Co₄MnNi₃ (P4̄m2), nickel-site copper (Cu_Ni) (next to 8 Co, 2 Mn and 2 Ni), 16.7% Cu-doped; GGA-PBEsol; density of states within about 0.4 eV of the Fermi energy: 1.193 states/eV per atom; spin polarization P close to the Fermi level: -41.50 %; total spin moment ms of the cell: 21.95 μ_B; largest atomic spin magnetic moment: 2.905 μ_B
AlAs, (110) facet, 8.1 Å thick layer; GGA-PBEsol (remark: doubtful: it includes the strain energy of another functional's geometry); surface energy σ: 0.80 J/m^2
D019 Co₃Nb, (0001) facet, 6.2 Å thick layer; RPBE; work function: 4.78 eV
AsIn₆P₄Sb (Cm); PET-OMAD-S (machine-learned potential); enthalpy of formation: -0.15 eV atom⁻¹
PdTe2, (10-10) film, about 10 Å thick, with Se for the outermost Te; LDA; density of states within about 0.2 eV of the Fermi energy: 0.406 states/eV per atom
CdCl2 (R-3m), sheet, 3 layers; PBEsol+D3(BJ); E_vac − E_CBM: 3.89 eV
ordered Cd₀.₂Hg₀.₈S (Imm2), (100) facet, 4.2 Å thick layer; HSE; theoretical smallest valence-to-conduction band gap at the same k-point: 2.242 eV
ordered Ga₀.₇₅Al₀.₂₅P₀.₂₅As₀.₇₅ (Pm), neutral aluminum vacancy (V_Al), 32-atom simulation cell, with respect to the elemental phases; GGA-PBEsol; E_f: 3.92 eV
AgClO₄Pb₄ (P4/n); MACE-MPA-0 (machine-learned potential) (remark: doubtful: it includes the strain energy of another functional's geometry); enthalpy of formation: -1.11 eV atom⁻¹
GaInN₃Sc (P3m1); GGA-PBEsol; bulk elastic modulus: 204 GPa
InTiF4 (P-43m), (110) surface, 7.2 Å film; GGA-PBE; magnetic moment per atom: 0.17 μ_B/atom
NbTe₄W (P6̄m2); GGA-PBE; density of states within about 0.4 eV of the Fermi energy: 0.462 states/eV per atom
AuGa (Pnma), (001) surface, 12.9 Å film; PBE+D4 (remark: doubtful: it includes the strain energy of another functional's geometry); surface energy σ: 1.28 J/m^2
Cd₂MgSe₃ (P2₁), magnesium-site copper (Cu_Mg), 1 in every 4 substituted; GGA-PBEsol; energy of substitution: 2.85 eV
HfNbZr2Ti2N6 (Pm), Sn substituting for Zr (site 1 of 2), 1 in 4; GGA-PBEsol; a-axis lattice constant: 4.428 Å; unit-cell edge length b: 4.432 Å; unit-cell parameter c: 6.985 Å; average of the 6 shortest interatomic distances from the doping site: 2.182 Å; ΔV_atom/V_atom: 0.743 %
half-Heusler NiSbSc, (110) facet, 8.5 Å thick layer; r²SCAN; surface energy σ: 1.51 J/m^2